{"compound": "Cs₃RbBr₄", "space_group": "#229", "method": "HSE", "theoretical energy band gap [eV]": 5.5}
{"compound": "LiAs₃Se₅", "space_group": "#2", "method": "HSE", "theoretical energy band gap [eV]": 0.7}
{"compound": "Ac₂NiMnO₆", "space_group": "#148", "method": "B3LYP", "theoretical energy band gap [eV]": 2.9}
{"compound": "RbAu₂Br₅Cl₂", "space_group": "#15", "method": "HSE", "theoretical energy band gap [eV]": 1.6}
{"compound": "In3SiH3Te3", "space_group": "Cm", "method": "r²SCAN", "theoretical energy band gap [eV]": 2.3}
{"compound": "KMgInAs₂", "space_group": "#119", "method": "HSEsol", "theoretical energy band gap [eV]": 1.1}
{"compound": "TlCuThSe₃", "space_group": "#63", "method": "DD-r2SCANH with spin-orbit coupling", "theoretical energy band gap [eV]": 2.7}
{"compound": "β-BaZrF₆", "method": "r2SCAN+rVV10", "theoretical energy band gap [eV]": 7.1}
{"compound": "alpha-AlF₃", "space_group": "#167", "method": "GGA-PBE", "theoretical energy band gap [eV]": 7.6, "experiment": "band gap = 11.0 eV (approximate value)"}
{"compound": "TlLu2CuS4", "space_group": "Cmcm", "method": "HSE", "theoretical energy band gap [eV]": 1.7}
{"compound": "Sc₃Co₂Si₃", "space_group": "#63", "method": "r²SCAN", "theoretical energy band gap [eV]": 0.0}
{"compound": "Rb₂SiTeO₆", "space_group": "#163", "method": "HSE", "theoretical energy band gap [eV]": 4.9}
{"compound": "Mn₂ReN₃", "space_group": "#194", "method": "GGA-PBE", "theoretical energy band gap [eV]": 0.0}
{"compound": "PbO", "space_group": "#36", "method": "HSE06+D3", "theoretical energy band gap [eV]": 2.2, "experiment": "PbO (tetragonal, P4/nmm): band gap = 1.9 eV (indirect)"}
{"compound": "TaTeSe", "space_group": "#186", "method": "rev-vdW-DF2", "theoretical energy band gap [eV]": 0.0}
{"compound": "NaCdSb", "space_group": "#62", "method": "HSE", "theoretical energy band gap [eV]": 0.6}
{"compound": "Ag₃AsS₄", "space_group": "#31", "method": "HSE", "theoretical energy band gap [eV]": 1.7}
{"compound": "BaSn₂As₂", "space_group": "#194", "system": "no spin", "method": "r²SCAN", "theoretical energy band gap [eV]": 0.0}
{"compound": "InSiI5", "space_group": "P-1", "method": "r2SCAN+rVV10", "theoretical energy band gap [eV]": 2.4}
{"compound": "MgNi4In", "space_group": "F-43m", "method": "r²SCAN", "theoretical energy band gap [eV]": 0.0}
{"compound": "TiOsIrGa", "space_group": "#216", "method": "r²SCAN", "theoretical energy band gap [eV]": 0.2}
{"compound": "Na₂LiScO₂(N₃)₂", "space_group": "#8", "method": "r2SCANh", "theoretical energy band gap [eV]": 4.5}
{"compound": "NaLuSe2", "space_group": "R-3m", "method": "r²SCAN", "theoretical energy band gap [eV]": 2.3}
{"compound": "WOs8Pd", "space_group": "Amm2", "method": "GGA-PBE", "theoretical energy band gap [eV]": 0.0}
{"compound": "Cs₂AgTaS₄", "space_group": "#5", "system": "start: r²SCAN", "method": "GW (G0W0@r2SCAN)", "theoretical energy band gap [eV]": 4.1}
{"compound": "K₂S₂O₇", "space_group": "#44", "method": "HSE", "theoretical energy band gap [eV]": 6.9}
{"compound": "Sr₂BeF₆", "space_group": "#164", "method": "HSE", "theoretical energy band gap [eV]": 10.2}
{"compound": "MgIn2S4", "space_group": "Fd-3m", "method": "r²SCAN", "theoretical energy band gap [eV]": 2.2}
{"compound": "Rb2ZrBr6", "space_group": "Fm-3m", "method": "HSE", "theoretical energy band gap [eV]": 3.8}
{"compound": "HfMoO4(SeO3)", "space_group": "P3", "method": "HSE", "theoretical energy band gap [eV]": 5.3}
{"compound": "LiAg₂F₄", "space_group": "#82", "method": "HSE", "theoretical energy band gap [eV]": 2.0}
{"compound": "Li₆NiN₃", "space_group": "#3", "method": "r²SCAN", "theoretical energy band gap [eV]": 0.7}